{"formula": "bare CoSi2(111), ending in a Si-Co-Si trilayer", "case": "ordered monolayer of the phosphonic acid C8H19O3P (R-PO(OH)2 → RPO3H* + ½ H2, R = octyl), coverage 3.28 molecules nm⁻², 2 per surface cell", "xc": "rev-vdW-DF2", "remark": "not checked against measurements; includes a rearrangement of the surface", "energy of reaction per attached molecule starting from the unfunctionalised substrate and the gas (negative if downhill) [eV]": -2.52, "grafting energy per unit area from the vapour onto the ungrafted surface (negative = favourable) [eV/nm²]": -8.3}
{"formula": "H diffusion along the coincidence interface of Mo(110) with TiN(001)", "case": "matched at 12:10 surface cells, rotated by 26.2°, TiN strained by -1.9% and -4.1%", "xc": "r2SCAN", "remark": "this method missed its lab check; an idealized interface", "H interstitial migration barrier along [-111] [eV]": 0.57, "H interstitial migration barrier along [1-12] [eV]": 0.57}
{"formula": "Ge/TiN(111) (Ti-terminated, clean), single adatom", "xc": "rev-vdW-DF2", "shortest distance to an Ti atom at the most stable adsorption site [Å]": 2.58, "h_ad at the global-minimum site (zero at the clean surface's outermost atom) [Å]": 1.95, "Bader charge at the preferred adsorption site [e]": -0.94, "adatom spin moment magnitude (Hirshfeld) at the preferred adsorption site [μB]": 0.02}
{"formula": "zincblende SiC", "case": "C vacancy defect (Vac_{C}), net magnetization 0 μB (q = +2), 1 μB (q = +1)", "xc": "HISS", "remark": "such values missed their lab check", "relaxation energy in charge state +2, from the equilibrium geometry of charge state +1 [eV]": 0.70, "S_HR in charge state +2, from the geometry of charge state +1": 15, "effective mode energy in charge state +2, one-dimensional +2/+1 configuration coordinate [meV]": 43, "relaxation energy in charge state +1, from the equilibrium geometry of charge state +2 [eV]": 0.53, "S_HR in charge state +1, from the geometry of charge state +2": 12, "effective mode energy in charge state +1, one-dimensional +2/+1 configuration coordinate [meV]": 40}